tetragonal AgCuInGaTe4 (I-4) by GGA-PBEsol => lowest zone-centre optic mode frequency (negative when imaginary) 39.55 cm-1
orthorhombic BaIn2S2Se2 (Cccm) by PET-OMAD-S (machine-learned potential) => lowest zone-centre optic mode frequency (negative when imaginary) 41.12 cm-1, mean κ_lat (T = 300 K) 2.001 W m-1 K-1, direction-averaged lattice contribution to the thermal conductivity at 300 K with every element isotopically pure 2.016 W m-1 K-1